Simulation summary

ωB97M-V/C-PCM//B3LYP-D4 run on aqueous oxidation of the Si-Si bond of SiF-Si under the dimer of a nine-atom cage cut from Si(100) and capped with H (a cluster model of silicon) by peracetic acid, multistep oxidation in 1 M etchant with 3 extra explicit solvent waters (remark: this method missed its lab check; the change with temperature is unreliable) finished: log10(k_Eyring/s⁻¹) per bond at 80 °C with 1 mol/L etchant = -2.0
vdW-DF2 run on HfCp2Me2 adsorbed on bare β-Mo2N(001), adsorbed without dissociation, 0.69/nm² (remark: the same calculation in r2SCAN+rVV10 missed its lab check; partly dissociated, with a bond stretched by over 18%; the surface is metastable, as it has a lower form) finished: adsorption energy E_ads (negative = exothermic) = -0.35 eV
optB88-vdW//rev-vdW-DF2 run on reaction Ni(CH2CHCH2)(Cp)* → Ni(cyclo[CCHCHCHCH])(CH2CHCH2)* + H* on Al/Ni-terminated NiAl(110) precovered with 3.2 I per nm², in-plane cell area 0.94 nm² (remark: the same calculation in rev-vdW-DF2 missed its lab check on clean surfaces' barriers) finished: activation energy from the adsorbed reactant = 1.01 eV, apparent activation barrier, referenced to the gas-phase reactant = 0.16 eV, E_TS(covered) − E_TS(clean), both relative to the gas phase = -0.04 eV
RPBE//rev-vdW-DF2 run on CH3C(CH2)N adsorbed on the Mo (321) facet (remark: the same calculation in rev-vdW-DF2 missed its lab check) finished: E_form (ref. CH4(g), NH3(g), H2(g)) = 2.46 eV
RPA@PBEsol//r2SCAN+rVV10 run on CF2 on 2×1-reconstructed Si0.5Ge0.5(100) with both atoms of each dimer capped by one H, adsorbed without dissociation, 0.82/nm² (remark: not checked against measurements; one random arrangement of the alloy; at best metastable, as a reacted form is lower in r2SCAN+rVV10) finished: adsorption energy E_ads (negative = exothermic) = -0.03 eV
harmonic transition-state theory on optB88-vdW//rev-vdW-DF2 run on the reaction CH3NC(CH2)NCH3* → CH3NCNCH3* + CH2* on Si-terminated CoSi2(111) precovered with 16.1 Si per nm², 1.12 nm² cell (remark: the same calculation in rev-vdW-DF2 missed its lab check on clean surfaces' barriers; the barrier may be too high, as the path starts above the reactants' lowest state; the surface itself rearranges) finished: log10 of the forward rate constant in s⁻¹ at 200 °C = -5.4, log10 of the forward rate constant in s⁻¹ at 300 °C = -2.0, log10 of the forward rate constant in s⁻¹ at 400 °C = 0.4, log10 of the reverse rate coefficient in s⁻¹ per surface site at 300 °C, for unit coverages of the reacting species = 6.3
PBEsol on r2SCAN geometries run on copper (Cu) (space group Fm-3m, no. 225), lithium on the copper sublattice at the γ_us configuration for (111) slip by 1/6[11-2] (remark: not checked against measurements) finished: ΔE_seg (site adjacent to the fault plane, nearest position, negative = segregation favored) = -0.034 eV
harmonic transition-state theory on r2SCAN+rVV10//rev-vdW-DF2 run on Rh(CH3)(CO)2* + H* -> Rh(CO)2* + CH4* on Rh (111) (remark: the same calculation in rev-vdW-DF2 missed its lab check on barriers; the slab's lower magnetic state isn't used) finished: log10 of the forward rate coefficient in s⁻¹ per surface site at 200 °C, for unit coverages of the reactants = 1.5, log10 of the forward rate coefficient in s⁻¹ per surface site at 300 °C, for unit coverages of the reactants = 3.8, log10 of the forward rate coefficient in s⁻¹ per surface site at 400 °C, for unit coverages of the reactants = 5.4, log10 of the reverse rate coefficient in s⁻¹ per surface site at 300 °C, for unit coverages of the reacting species = 2.3
scalar-relativistic CCSD(T) run on pair of neutral B and Mg atoms in vacuum, most stable electronic state found, E = 0 for the dissociated atoms (remark: not checked against measurements) finished: interatomic potential at 1.3 Å = 8.866 eV, interatomic potential at 1.4 Å = 6.137 eV, interatomic potential at 1.5 Å = 4.124 eV, interatomic potential at 1.6 Å = 2.694 eV, interatomic potential at 1.8 Å = 1.096 eV, interatomic potential at 2 Å = 0.105 eV
r2SCAN run on amorphous InGaZnO4 cooled from the melt at 3 K/ps, Ga atom (bonded to 5 O; 3.39 Å from the defect) at an O vacancy holding one H (charge +1; as H on metal; the missing O was bonded to 3 In; nearest metals In at 1.9 Å, In at 2.2 Å, In at 2.3 Å, Ga at 2.9 Å and Ga at 3.5 Å) (remark: such values missed their lab check; a learned potential made the glass) finished: NQCC C_Q for Ga-71 = 8.7 MHz, EFG tensor asymmetry = 0.80
CCSD(T)//ωB97X-D3(BJ) run on Cl atom loss from gaseous InHCl to form InH (remark: not checked against measurements) finished: bond dissociation energy D_0 = 2.62 eV
RPBE run on AsH3 adsorbed on Ru(0001)-(2×2)-O with 0.25 ML O in hcp hollows, adsorbed without dissociation, 0.99/nm² (remark: at best metastable, as a reacted form is lower in r2SCAN+rVV10) finished: shortest bond from adsorbate As to surface Ru = 2.50 Å
r2SCAN+rVV10 run on Mo-doped polar orthorhombic (Pca2_1) ZrO2 with Mo on 12.5% of the cation sites and compensating vacancies on 6.25% of the cation sites, cell and ions relaxed to zero stress, single Zr26Mo4O64 SQS cell, single-domain state, 1 along the long axis, 3 along P measured from the fluorite phase (remark: not checked against measurements; uncertain, as one strain is very soft) finished: piezoelectric coefficient d31 = -7.7 pm/V, piezoelectric coefficient d32 = -5.0 pm/V, piezoelectric coefficient d15 = -8.0 pm/V, piezoelectric coefficient d24 = 14.1 pm/V
scalar-relativistic r2SCAN run on pair of neutral Cr and La atoms in vacuum, most stable electronic state found, E = 0 for the dissociated atoms (remark: not checked against measurements) finished: interatomic potential at 0.3 Å = 8384.0 eV, interatomic potential at 0.35 Å = 5659.9 eV, interatomic potential at 0.4 Å = 3975.5 eV, interatomic potential at 0.45 Å = 2842.1 eV, interatomic potential at 0.5 Å = 2031.9 eV, interatomic potential at 0.6 Å = 1089.8 eV
r2SCAN run on Al-substituted SiGe (F-43m, 3.7% Al occupancy on the Ge site, 8.7×10²⁰ cm⁻³), atomically ordered alloy, neutral dopants on a regular lattice, r2SCAN cell of the dopant-free crystal, SOC off (remark: not checked against measurements) finished: Fermi energy measured down from the top of the valence band in the dopant-free host with as many holes and a uniform neutralizing background = 0.328 eV
optB88-vdW//rev-vdW-DF2 run on I atom transfer from adsorbed SiClI2 to the Si-terminated TaSi2(10-12) surface, leaving SiClI* (remark: the same calculation in rev-vdW-DF2 missed its lab check) finished: activation energy from the adsorbed reactant = 0.08 eV
r2SCAN+rVV10 run on free-standing Hf0.5Zr0.5O2 slab (parent phase: tetragonal P42/nmc, orientation: (001), cation layers: 2), indexed with a = 3.6 Å, b = 3.6 Å, c = 5.2 Å, Hf and Zr on alternating planes, each surface with 2 × (2 F in place of one O) per 26 Å² (remark: not checked against measurements; the film left that phase as it relaxed, and what it became depends on the search) finished: mean cation–F bond length for 2-coordinate F at the surface = 2.10 Å, Bader partial charge averaged over surface fluorine atoms bridging 2 cations = -0.74 e, mean cation–O bond length for 3-coordinate O at the surface = 2.09 Å, Bader partial charge averaged over surface oxygen atoms bridging 3 cations = -1.31 e
r2SCAN run on amorphous mixed oxide of indium, gallium and zinc in the atomic proportions 5:1:3, In atom (bonded to 5 O; to 6 O without the defect; 2.35 Å from the defect) at an O vacancy holding one H (charge +1; as H on metal; the missing O was bonded to 3 In and 1 Ga; nearest metals Ga at 1.8 Å, In at 2.2 Å, In at 2.3 Å, In at 2.3 Å and In at 3.4 Å) (remark: such values missed their lab check, which had only other elements; a learned potential made the glass) finished: ¹¹⁵In quadrupole coupling C_Q (eQV_zz/h) = 147 MHz, EFG tensor asymmetry = 0.56
LDA on r2SCAN+rVV10 geometries run on substitutional Ta on the Li site at the 180° (11-20) domain wall of LiNbO3 (R3c), Y-type wall, q = +4, defect at (0.25, 0.25, 0.25) in the rhombohedral cell of the paraelectric parent, 82 Å² of wall per defect (remark: not checked against measurements; uncorrected for its images' field, which can attract the wall) finished: absolute energy difference between the two domains = 0.004 eV
LAK on r2SCAN geometries run on Ga2O3 in the amorphous phase, O atom (bonded to 3 Ga; 3.40 Å from the defect) at an O vacancy holding one H (charge +1; as H on metal; the missing O was bonded to 3 Ga; nearest metals Ga at 1.7 Å, Ga at 1.9 Å, Ga at 2.1 Å, Ga at 3.3 Å and Ga at 3.4 Å) (remark: such values missed their lab check; a learned potential made the glass) finished: ¹⁷O quadrupole coupling C_Q (eQV_zz/h) = 5.03 MHz
r2SCAN+rVV10 run on tetragonal (P42/nmc) ZrO2 with Sr on 6.25% of the cation sites and compensating vacancies on 3.12% of the O sites, with the dopants filling adjacent cation planes in turn, normal to the polar phase's c axis, stress-free, Zr30Sr2O62 cell (remark: the tetragonal cell is distorted, and is tetragonal only on average) finished: mean net Bader charge of Sr = 1.61 e, mean net Bader charge of Zr = 2.69 e, mean net Bader charge of O = -1.35 e
r2SCAN run on amorphous oxide of Ga and Zn in the atomic ratio 1:5, Zn atom (bonded to 5 O at 1.95 to 2.30 Å), no defects, quench #2 (remark: such values missed their lab check; a learned potential made the glass) finished: C_Q(⁶⁷Zn) = 16.6 MHz, EFG tensor asymmetry = 0.51
ωB97M-V//ωB97X-D3(BJ) run on the gas-phase dissociation nacnac⁻ → CH3NC(CH3)CHC(CH3)NCH2⁻ + H, parent molecule: the neutral radical of the N,N'-dimethyl-2,4-pentanediiminato ligand (remark: not checked against measurements) finished: energy change on dissociation at 0 K = 3.33 eV
r2SCAN ΔSCF on r2SCAN+rVV10 geometries run on amorphous Al2O3 with a surface OH density of 7.2 nm⁻², surface O atom (bonded to 3 Al; accepting an H bond from O; 2.9 Å below the adsorbate-free surface's top heavy atom) beside intact adsorbed AlCl3, at a coverage of 0.90/nm² (remark: its lab check passed, but had no case like this; one small patch, and a learned potential made the glass; the surface is metastable, as it has a lower form; a bond of the surface opens) finished: O 1s XPS binding energy referred to the vacuum level of the surface before adsorption and calibrated to a single measured peak = 535.94 eV, O 1s chemical shift referenced to the substrate's own O 1s line = -0.09 eV, initial-state O 1s chemical shift referenced to the substrate signal = -0.17 eV, core-hole screening contribution to the O 1s BE shift relative to the substrate signal = 0.08 eV